Simulation summary

RPBE on rescaled r2SCAN geometries run on an extra Ar atom in amorphous Ti35Al15N50, mean over cells, without zero-point energy (remark: not checked against measurements; a site's energy may be too low, if the glass itself settled; a cell of the glass isn't fully settled; a most stable site has a host atom moved to another place, and a lower one may have been missed; the glass itself settled at a site, which makes this unsure; a learned potential made the glass) finished: minimum solution energy per Ar atom, referenced to gaseous Ar = 2.89 eV
r2SCAN meta-GGA run on interstitial O in amorphous In-Ga oxide (In:Ga = 1:5), at a site where it rests at charge 0 as a peroxide ion, with O bonded to Ga at 1.86 Å, Ga at 2.35 Å, and O bonded to Ga at 2.04 Å, Ga at 2.19 Å, In at 2.32 Å (remark: a learned potential made the glass; not checked against measurements, and a related check on crystals missed; one site in one model; includes a lasting rearrangement of the glass) finished: charge-state transition level (2-/0) referenced to the VBM = 0.99 eV
r2SCAN ΔSCF on r2SCAN+rVV10 geometries run on hydroxylated m-HfO₂(001) at a bridging OH coverage of 7.6 nm⁻², surface Hf atom (bonded to 6 O, and to N of the adsorbate; 0.9 Å below the adsorbate-free surface's top heavy atom) beside the adsorbed product of the step O-H* + O-Hf(C5H5)(NMe2)2* → (O)2Hf(C5H5)(NMe2)* + HNMe2 (earlier: HfCp(NMe2)3 binds at O-H and loses NMe2 as HNMe2), coverage 0.95 per nm² (remark: its lab check passed, but had no case like this; the product may have lower forms; less sure for a transition metal in a compound) finished: Hf 4f7/2 binding energy shift relative to the substrate peak = -0.06 eV, initial-state contribution to the substrate-referenced hafnium 4f7/2 binding-energy shift = -0.12 eV, final-state component of the Hf 4f7/2 CLS (referenced to the substrate line) = 0.06 eV
RPBE//rev-vdW-DF2 run on CH₃CHC/Rh(100) adsorption system (remark: the same calculation in rev-vdW-DF2 missed its lab check) finished: formation energy referenced to gas-phase CH₄ and H₂ = 2.90 eV
r2SCAN meta-GGA run on AlSb in F4̄3m, germanium on the aluminum sublattice at the Sb-core 90° Shockley partial dislocation, Burgers vector 1/6⟨112⟩, line along ⟨110⟩, glide plane (111), core structure: glide set, with the double-period reconstruction, one defect per 17.5 Å of line finished: distance between germanium and its closest atom in the bulk, charge +1 = 2.68 Å, q_Löwdin(Ge), bulk, defect charge +1 = -0.04 e
LAK with a full core hole on r2SCAN geometries run on amorphous In-Zn-O with In:Zn = 1:3, O atom (neighbours Zn at 1.94 Å (which has 4 O), Zn at 1.95 Å (4 O), Zn at 1.98 Å (4 O), Zn at 2.10 Å (4 O)), defect-free, quenched sample 6, 1 eV broadening, energy scale calibrated to ZnO's measured peak (remark: not checked against measurements; a learned potential made the glass) finished: maximum cross-section σ_max of the 1st of 2 O K-edge absorption peaks = 0.89 Mb, absolute height of the 2nd of 2 peaks in the oxygen K-edge absorption spectrum = 1.02 Mb
DFT (PBEsol) run on Cu in Fm3̄m, lead impurity atom on the (111) facet, unreconstructed, with the A step (close-packed, with a square microfacet), on the vicinal (557) surface with terraces 12.4 Å wide, one Pb per 7.6 Å of step, with Pb as an adatom on the terrace, in an hcp hollow finished: z − z(unrelaxed terrace) = 2.15 Å, nearest Pb–Cu separation = 2.65 Å
RPBE on r2SCAN geometries run on WN in Pm3̄m, interstitial K (Kᵢ) diffusion (remark: not checked against measurements) finished: barrier to long-range 3D migration = 3.70 eV, transition-state solution energy of K, highest saddle, vs. elemental bulk K = 10.27 eV
LAK on r2SCAN geometries run on amorphous 1:4:1 indium-gallium-zinc oxide, In atom (neighbours O at 2.07, 2.09, 2.16, 2.20 and 2.38 Å; nearest metal Ga at 3.03 Å; 4.32 Å from the defect) at an O vacancy holding one H (charge 0; as H on metal; the missing O was bonded to 1 In and 2 Ga; nearest metals Ga at 1.7 Å, Ga at 2.1 Å, In at 3.0 Å, Ga at 3.2 Å and Ga at 3.3 Å) (remark: not checked against measurements; a learned potential made the glass; it may ionize in a larger cell; the isotropic part lacks core polarization; this form is never the stable one in HSE06) finished: ¹¹⁵In isotropic hyperfine coupling constant = 86.0 MHz, smallest-magnitude principal value of the ¹¹⁵In hyperfine tensor = 83.0 MHz, ¹¹⁵In hyperfine interaction along the principal axis of second-strongest coupling = 86.0 MHz, largest-magnitude eigenvalue of the In-115 hyperfine matrix = 89.0 MHz
r2SCAN meta-GGA run on TiSi₂ in Cmcm, I at an interstitial site (Iᵢ), most stable site, I takes a site of Si and pushes that atom out, I next to 6 Ti and 9 Si, host Si displaced off the lattice sites (remark: rough, from a coarse k-mesh) finished: relaxation volume = 33.8 Å3
RPBE//r2SCAN+rVV10 run on CoCl₂(101̄4) surface with one added formula unit of CoCl₂, ligand transfer Cl* + Hhfac → hfac* + HCl, which hands hfac to the added Co atom (originally bonded to 4 Cl), 1.49 nm² cell (remark: r2SCAN+rVV10 missed its lab check on barriers; a higher saddle may lie on the way) finished: reaction barrier with respect to the adsorbed reactant = 0.29 eV, energy of the TS referenced to the separated reactants = 0.48 eV, ETS − E_products(ads) = 0.19 eV, overall activation barrier including product desorption (maximum energy increase from any state to a subsequent one) = 0.48 eV
r2SCAN+rVV10 run on N adsorbed on clean W(110), coverage 7.1 nm⁻², 0.85 nm² cell finished: q_N from Bader charge analysis, averaged over added N with 3 W in the first coordination shell = -1.34 e, d_N-W (avg.), added N bound to 3 W = 1.981 Å
transition-state theory on HSE06-D3(BJ)//r2SCAN+rVV10 run on Ge(111), with one H on each top Ge atom, etch step (*Ge)3Ge(OCH3) + HF(g) → (*Ge)2GeF(OCH3) + *GeH (HF breaking the Ge-Ge back bond), 1.25 nm² cell (remark: r2SCAN+rVV10 missed its lab check on barriers) finished: log10 r (r in s⁻¹ per free site) from the gas phase at 1 Torr, 25 °C = -26.3, log10 r (r in s⁻¹ per free site) from the gas phase at 1 Torr, 250 °C = -13.7, log10 r (r in s⁻¹ per free site) from the gas phase at 1 Torr, 600 °C = -6.8, log10 of the rate coefficient in s⁻¹ for crossing the activation barrier from the adsorbed state, 25 °C = -25.3, log10 of the rate coefficient in s⁻¹ for crossing the activation barrier from the adsorbed state, 250 °C = -9.0, log10 of the rate coefficient in s⁻¹ for crossing the activation barrier from the adsorbed state, 600 °C = -0.3
r2SCAN ΔSCF on r2SCAN+rVV10 geometries run on amorphous InGaZnO4 with 6.9 OH per nm², N atom (bonded to 2 C and Ga, and to Ga of the surface) of intact adsorbed Ga(NMe2)3, coverage 0.86 per nm² (remark: not checked against measurements; one small patch, and a learned potential made the glass; the surface is metastable, as it has a lower form; a bond of the surface opens) finished: core-level N 1s binding-energy shift (relative to N bonded to 2 C and Ga in gaseous Ga(NMe2)3) = 0.57 eV, initial-state part of the N 1s shift (relative to N bonded to 2 C and Ga in gaseous Ga(NMe2)3) = 1.65 eV, final-state (screening) part of the N 1s shift (relative to N bonded to 2 C and Ga in gaseous Ga(NMe2)3) = -1.08 eV
optB88-vdW on rev-vdW-DF2 geometries run on bare Ti(0001) surface, ordered monolayer of the carboxylic acid C11H5F17O2 (R-COOH → RCOO* + ½ H2, R = 1H,1H,2H,2H-perfluorodecyl), 2.25 molecules per nm², 1 per cell (remark: this kind of calculation missed its lab check; r2SCAN+rVV10's magnetism here may be an artefact; such changes were mostly too negative; noisy by about 0.05 eV; a carboxylate has bent over, and binds through its carbon too; without spin, though the layer may be magnetic) finished: ΔΦ = -0.90 eV
HSE06 hybrid DFT run on tetragonal rutile SnO₂, Hg at the Sn position (Hg(Sn)), charge 0, spin 1, about D2h symmetry, nucleus: Sn with 6 O at 2.04 to 2.07 Å, 3.23 Å from the atom with the most spin, mean of 2 alike (remark: the isotropic part lacks core polarization) finished: principal ¹¹⁹Sn hyperfine coupling constant of smallest magnitude = 126 MHz, ¹¹⁹Sn HFC tensor principal value (second largest in magnitude) = 130 MHz, tin-119 hyperfine tensor eigenvalue with the largest absolute value = 131 MHz
transition-state theory with Eckart tunneling on PBE0-D3(BJ)//ωB97X-D3(BJ) run on the gas-phase protolysis SiH2IOH + H2O → SiH2(OH)2 + HI (remark: the same calculation in ωB97M-V missed its lab check on rates) finished: log10 k_HPL at 100 °C (k in cm³/molecule/s) = -20.3, log10 k_HPL at 200 °C (k in cm³/molecule/s) = -18.9, log10 k_HPL at 300 °C (k in cm³/molecule/s) = -18.0, log10 k_HPL at 400 °C (k in cm³/molecule/s) = -17.3
RPBE run on chromium at the coincidence-lattice interface between the (001) faces of Mo and TiN, one solute atom per 0.79 nm², matched at 8:9 surface cells, rotated by 45°, TiN strained by -0.7% and -0.7% (remark: the same calculation in r2SCAN missed its lab check; an idealized interface, with no sites tried inside the TiN) finished: solute-induced change in the work of separation per solute atom in the Rice-Wang model, solute on the Mo side after fracture (negative = embrittling) = 0.38 eV
LDA + Kubo-Greenwood on PBEsol geometries run on Al₃Sc in Pm3̄m, Mg randomly substituted for Al, 2.9 per 100 lattice sites, or 4% of the Al sites, atoms at rest, averaged over directions (remark: the extrapolation to zero broadening is over 20% unsure) finished: ρ_res = 4.0 micro-ohm cm, ρ_res/c (c = defect concentration) = 1.4 μΩ cm per % of sites
rev-vdW-DF2//r2SCAN+rVV10 run on F adsorbed on clean HfN(100), coverage 7.4 nm⁻², removal of one surface atom as NF3(g), 0.81 nm² cell (remark: not checked against measurements; an upper bound; r2SCAN+rVV10's magnetism here may be an artefact) finished: minimum removal energy over the sites sampled, any ligands coming from the surface = 16.39 eV
HSE06 (partly with r2SCAN force constants) + T-matrix and Boltzmann transport run on 2H-AlN, Ru at the Al position (Ru(Al)), charge -2, 3 unpaired electrons, no free-carrier scattering, 1e20 defects/cm³, averaged over directions (remark: the same calculation in r2SCAN missed its lab check on dopants that give free carriers; the defect's scattering is probably a little low; leaves out scattering by the defect's spin or reorientation) finished: lattice thermal conductivity at room temperature with defect scattering from force-constant changes only = 150 W/m·K
ωB97M-V/SMD//B3LYP-D4 run on the second transition state in the aqueous cleavage of the Si-O bond of Si(OH)3-OH by water, 1 further explicit water, in pure water, associative path; at this point: Si-O breaks and 2 H transfers finished: Wiberg bond order (WBO) of the silicon–oxygen bond to the leaving group = 0.53, charge of the central Si in Knizia's intrinsic atomic orbital scheme = 1.88 e, leaving O atom charge (IAO) = -0.90 e
PBEsol on rescaled r2SCAN geometries run on Ta₂N in P3̄1m, Br bound to the Ta vacancy, Br next to 7 Ta and 4 N (remark: not checked against measurements; the lowest interstitial has a host atom off its site, which may take a high barrier to reach; in the undisturbed crystal it would dissolve less, bind to vacancies more strongly and perhaps move faster; the small cell strains the interstitial, raising its energy) finished: ZPE-uncorrected E_bind(Br_i–vacancy) with attraction taken as positive = 5.92 eV, Br–vacancy binding energy (relative to interstitial Br, positive for attraction, with r2SCAN ZPE correction) = 5.93 eV
rev-vdW-DF2 run on gaseous Al2(CH2SiMe3)4(OiPr)2 (CH2SiMe3 has SMILES C[Si](C)(C)[CH2-]), from the crystal with space group P-1, 2 formula units per primitive cell, hypothetical packing copied from the In analogue finished: molecular dipole moment = 0.43 D, mean bond length ⟨d(Al–O)⟩ = 1.871 Å, mean bond length ⟨d(Al–C)⟩ = 1.975 Å
DD-PBE0 run on an O vacancy in amorphous Sn-Zn oxide (Sn:Zn = 1:2) (remark: a learned potential made the glass; not checked against measurements) finished: inter-site standard deviation of the lowest single-step vacancy migration energy, charge +2 = 0.35 eV
ωB97M-V/C-PCM//B3LYP-D4 run on hydrolytic cleavage of the zinc–selenium bond of the ZnSe model compound Zn(OH)(H₂O)₂-SeH by H₃O⁺ in aqueous acid, 3 further explicit waters, etchant at 1 mol/L, hydrolysis (remark: this method missed its lab check; the change with temperature is unreliable; the metal has fewer neighbors than in many solids, so may react far more easily than its film; the metal may hold too few waters; ωB97M-V's barriers on metals are below measured ones) finished: log10 of the reaction rate per bond in 1/s from the Eyring equation at 80 °C with 1 M etchant = 5.3, log10 of the reaction rate per bond in 1/s from the Eyring equation at 160 °C with 1 M etchant = 6.8
RPBE run on Cl diffusion along the Σ19 (116)[1-10] symmetric tilt grain boundary in bcc Mo (remark: the same calculation in r2SCAN missed its lab check) finished: activation energy for migration of the Cl interstitial or interstitialcy along [11̄0] = 1.18 eV, activation energy for migration of the Cl interstitial or interstitialcy along [331̄] = 2.98 eV
PBEsol on r2SCAN geometries run on V₂N in P3̄1m, Si diffusing by the vacancy mechanism, on V's site, paired with a vacancy of V (remark: not checked against measurements; activation energies built on it missed their lab check) finished: activation energy for migration in the [001] direction = 2.60 eV, upper limit on the migration energy for diffusion in all three dimensions = 2.89 eV, E_saddle,max (solute hops) − E_min (solute–vacancy pair) = 2.49 eV
r2SCAN meta-GGA run on WO₃ in P2₁/c, Se at the O position (Se(O)), on the 4e site with 2 W neighbours at a mean 1.97 Å finished: net atomic charge of Se from Bader analysis, defect charge state +6 = 2.14 e, net atomic charge of Se from Bader analysis, defect charge state +4 = 1.17 e, net atomic charge of Se from Bader analysis, defect charge state +2 = 0.24 e, net atomic charge of Se from Bader analysis, defect charge state 0 = -0.46 e
r2SCAN+rVV10 run on α-cristobalite SiO2(101) with 4.9 single silanols per nm², reaction O-Ti(C5H5)(NMe2)2* + H2O → O-Ti(C5H5)(NMe2)(OH)* + HNMe2 (co-reactant's ligand exchange; following O-H* + TiCp(NMe2)3 → O-Ti(C5H5)(NMe2)2* + HNMe2; the grafted Ti is bonded to one O of the surface), 1.63 nm² cell (remark: this method missed its lab check on barriers; a higher saddle may lie on the way; a lower path may exist) finished: ΔE‡ relative to the adsorbed reactants = 0.83 eV, E(TS) − E(separated reactants) = 0.03 eV, transition-state energy relative to the adsorbed products = 0.58 eV
r2SCAN + one-dimensional multiphonon theory with HSE06 coupling run on 4H-SiC in P63mc, Cl on C's site next to a vacancy of Si, on the hexagonal site of C and the quasi-cubic site of Si, net spin 1 μB at charge 0 and 0 μB at charge -1 (remark: from an extrapolated curve; other routes probably dominate; such values missed their lab check badly, and real capture can be far faster) finished: direct multiphonon hole capture cross-section at room temperature, charge state -1 = 3.1e-21 cm²
rev-vdW-DF2 run on Ru(0001) surface with a (2×2) overlayer of O in hcp hollows at 0.25 ML coverage, band of the umbrella of CH3 bonded to In (2 modes per cell) at the reacting site after the step InMe3 → InMe2* + Me*, 1.0 nm² cell (remark: such values missed their lab check in r2SCAN+rVV10; the product may have lower forms) finished: intensity-weighted band centre (harmonic) = 1155 1/cm